Calculated properties

r2SCAN predicts that Zn₃SeTe₂ (P3m1, #156) (+2% biaxial strain in the (0001) plane) has a CBM effective mass of 0.13 m_0.
optB88-vdW gives Mg3ZnSe4 (P4/mmm) a CBM effective mass of 0.24 m_0.
PBEsol predicts that α-LiGaO₂ (R-3m, #166) (+1.2% uniaxial strain along [11-20]) has a CBM effective mass of 0.40 m_0.
r2SCAN+rVV10 predicts that Cu₂InAlO₄ (P2/m, #10) has a CBM effective mass of 0.55 m_0.
LDA gives rock salt AgCl (Fm-3m, #225) (-0.5% biaxial strain in the (001) plane) a CBM effective mass of 0.25 m_0. Experiment gives unstrained AgCl (Fm-3m) an electron mass of 0.43 m_e.
rSCAN gives WMoTe₄ (P-6m2, #187) a CBM effective mass of 0.47 m_0.
LDA gives Be₃CS (P3m1, #156) (remark: doubtful) a CBM effective mass of 0.37 m_0.
RPBE gives Sr₃ReH₇ (P6₃/mmc, #194) (+3% uniaxial strain along [0001]) a CBM effective mass of 1.06 m_0.
PBEsol predicts that GeSi₄ (R3m, #160) (+1% biaxial strain in the (10-10) plane) (remark: doubtful: the gap is so narrow that the bands may be inverted) has a CBM effective mass of 0.26 m_0.
PBE gives InAlSb₂ (P-4m2, #115) (+1% biaxial strain in the (110) plane) a CBM effective mass of 0.03 m_0.
r2SCAN predicts that MgLa₂O₄ (I4/mmm, #139) (+1.6% biaxial strain in the (001) plane) has a CBM effective mass of 0.57 m_0.
r2SCAN gives MgScGaSnN4 (Pm) a CBM effective mass of 0.24 m_0.